Formula, Space group, Case, Method, Remark, Result
AuCaIn, Pnma, "(100) slab, 7.3 Å film", r2SCAN+D4, -, density of states within about 0.2 eV of the Fermi level 0.568 states/eV per atom
Ni5Pt3, Cmmm, "neutral Pt vacancy defect (next to 10 Ni and 2 Pt), 32-atom cell", DFT-HSE06, -, net spin moment of the cell 25.36 μB; largest spin moment on one atom 1.318 μB
Hf3ScZn8, P3m1, "neutral Hf vacancy defect (next to 4 Hf and 12 Zn), 36-atom cell, from the pure elements", DFT-HSE06, doubtful: it includes the strain energy of another functional's geometry, formation energy 1.72 eV
Co4PtTi, F-43m, "neutral Pt vacancy defect, 24-atom cell, from the pure elements", r2SCAN+rVV10, doubtful, formation energy 3.30 eV
PdNi2Au3Sn6, P-3m1, "(10-10) surface, 7.1 Å film", HSEsol, -, work function 4.27 eV
NbNi2Ti, Imma, -, DFT-HSE06, -, theoretical band gap 0.00 eV
Al2LaPd2, P4/nmm, "Zn atom occupying a Pd lattice site (4-fold site), 1 in 16", rev-vdW-DF2, -, density of states within about 0.4 eV of the Fermi level 0.701 states/eV per atom
ordered Mg0.5Zn1.5SiO4, C2, -, DFT-PBEsol, -, theoretical widest gap near the Fermi level 2.968 eV; theoretical gap between filled and empty levels 2.968 eV